DFT results

Calculations on body-centered cubic Li(100) grown on tetragonal Mn$_3$Ga(001) with r2SCAN+rVV10 yield a work of separation of 1.81 J/m², a shortest distance across of 2.79 Å and a contact potential of -1.19 eV.
With r2SCAN+rVV10 with HSE06 band edges, we obtain for a cubic Ca(100) contact to hexagonal BaAgP(10$\bar{1}$0) (remark: this method failed a lab check: a barrier's change between two metals on one substrate) an electron barrier of 0.612 eV and a hole barrier of 0.123 eV.
With r2SCAN+rVV10, we obtain for I4/mmm MoSi2(001) on I-43d Bi4Si3O12(100) a shortest distance across of 1.66 Å and an interface dipole of 0.323 eV.
Calculations on F-43m InSb(100) on P4/nmm ThOS(001) with r2SCAN+rVV10 yield a work of separation of 0.345 J/m², a shortest distance across of 2.85 Å and an interface dipole of -0.553 eV.
With r2SCAN+rVV10, we obtain for cubic MgRh$_2$O$_4$(111) grown on hexagonal MoSe$_2$(0001) a work of separation of 1.23 J/m², a shortest distance across of 2.39 Å and an interface dipole of -1.40 eV.
Calculations on P21/c PrCuS2(001) on I-42d CuInS2(101) with r2SCAN+rVV10 with HSE06 band edges (remark: 4f levels left out) yield a valence offset (film less substrate) of -0.0131 eV and a conduction offset (film less substrate) of 0.856 eV.
With r2SCAN+rVV10, we obtain for tetragonal Ca$_4$As$_2$O(001) grown on B2 TlCl(110) a work of separation of 0.954 J/m², a shortest distance across of 2.59 Å and an interface dipole of -1.05 eV.
With r2SCAN+D4, we obtain for hexagonal GeSb$_4$Te$_7$ (P$\bar{3}$m1, No. 164) a bulk modulus of 31 GPa.
Calculations on tetragonal CoPt(101) grown on hexagonal MoS$_2$(0001) with r2SCAN+rVV10 (remark: this method failed a lab check: work of separation) yield a work of separation of 1.23 J/m².
With r2SCAN+rVV10 with HSE06 band edges, we obtain for Fm-3m Fe3Si(111) on Fm-3m BaF2(111) (remark: this method failed a lab check: a barrier's change between two metals on one substrate) an electron barrier of 2.18 eV and a hole barrier of 6.66 eV.
Calculations on orthorhombic BiTaO$_4$(010) grown on cubic ZnS(110) with r2SCAN+rVV10 yield a work of separation of 0.523 J/m², a shortest distance across of 1.95 Å and an interface dipole of -2.56 eV.
Calculations on Ga$_2$AsSb(110) covered by TiSi with r2SCAN with HSE06 band edges (remark: this method failed a lab check: a barrier's change between two contacts on one III–V crystal; this method failed a lab check: a barrier's change between two nitrides or other such compounds on Si or Ge) yield an electron barrier of 0.0631 eV and a hole barrier of 0.349 eV.
Calculations on ordered Mg$_{0.25}$Zn$_{0.75}$Te (I$\bar{4}$2m, No. 121) with r²SCAN yield a bulk modulus of 46 GPa.
With r2SCAN+rVV10 with HSE06 band edges, we obtain for an orthorhombic Ni$_3$B(011) contact to monoclinic AlNbO$_4$(110) (remark: this method failed a lab check: a barrier's change between two metals on one substrate) an electron barrier of 1.50 eV and a hole barrier of 3.61 eV.
Calculations on the a-Al$_2$O$_3$/Sr$_3$Pt interface with r²SCAN (remark: a learned potential made the glass) yield a work function of the parted electrode of 2.56 eV.
With r2SCAN+rVV10 with HSE06 band edges, we obtain for Pm-3m HfRu(110) on I4/mmm Ba2ZrO4(001) (remark: this method failed a lab check: a barrier's change between two metals on one substrate) an electron barrier of 0.488 eV and a hole barrier of 4.12 eV.
With r2SCAN+rVV10, we obtain for tetragonal Sn(100) grown on cubic LiZn(110), coincidence cell 3 a work of separation of 1.42 J/m², a shortest distance across of 2.70 Å and a contact potential of 0.322 eV.
With r2SCAN+rVV10 with HSE06 band edges, we obtain for a hexagonal VP(10$\bar{1}$0) contact to tetragonal SrAu$_2$O$_4$(101) (remark: this method failed a lab check: a barrier's change between two metals on one substrate) an electron barrier of 0.442 eV and a hole barrier of 2.69 eV.
Calculations on cubic AlP(110) grown on trigonal BaSb$_2$O$_6$(10$\bar{1}$1) with r2SCAN+rVV10 yield a work of separation of 1.57 J/m², a shortest distance across of 1.77 Å and an interface dipole of 0.899 eV.
Calculations on monoclinic NdS$_2$(100) grown on monoclinic NdSe$_2$(100) with r2SCAN+rVV10 yield a work of separation of 1.48 J/m², a shortest distance across of 2.92 Å and an interface dipole of -0.188 eV.
With r2SCAN+rVV10 with HSE06 band edges, we obtain for a tetragonal SrNb$_4$O$_6$(001) contact to rhombohedral KNdTe$_2$(10$\bar{1}$4) (remark: this method failed a lab check: a barrier's change between two metals on one substrate; 4f levels left out) an electron barrier of 0.952 eV and a hole barrier of 0.637 eV.
With r2SCAN+rVV10, we obtain for tetragonal MoSi$_2$(110) grown on cubic LuS(100) a work of separation of 2.00 J/m², a shortest distance across of 2.66 Å and a contact potential of 1.73 eV.
Calculations on P213 CoSi(111) on P-3m1 Ti2O(01-11) with r2SCAN+rVV10 yield a work of separation of 3.95 J/m², a shortest distance across of 2.02 Å and a contact potential of 1.39 eV.
With HSE06 + spin-orbit coupling, we obtain for the Al$_{0.3125}$Ga$_{0.6875}$P/In$_{0.1875}$Ga$_{0.8125}$P heterojunction grown on GaP(001) an electron barrier from the first layer into the second of 0.129 eV, a hole barrier from the first layer into the second of -0.272 eV, a calculated first layer's gap of 2.22 eV and a calculated second layer's gap of 2.07 eV.